DFT results

[HSE06 hybrid DFT] monoclinic KCeCuCl₆ (C2/c): sizes of the largest moments within atomic spheres (Ce) = 0.97 μB, sizes of the largest moments within atomic spheres (Cu) = 0.69 μB